Crystal  Case  Method  Remark  Harmonic vibrational frequency of the guest's highest mode with the glass atoms frozen [cm⁻¹]  Rigid-host harmonic frequency ω of guest mode 2 (in descending order of frequency) [cm⁻¹]  ω_harm of the guest (3rd highest mode, fixed host) [cm⁻¹]  4th highest guest harmonic frequency in the frozen-host approximation [cm⁻¹]  5th highest guest harmonic frequency in the frozen-host approximation [cm⁻¹]  6th highest guest harmonic frequency in the frozen-host approximation [cm⁻¹]
SiO2 in non-crystalline form  one NO molecule, most stable site in a single supercell, center 2.96 Å from the nearest unperturbed host atom, shortest guest–host distance d(N–O) = 2.77 Å, static  r2SCAN+rVV10  a learned potential made the glass; the search can miss sites where the gas takes an electron or reacts  1990  170  110  110  80  50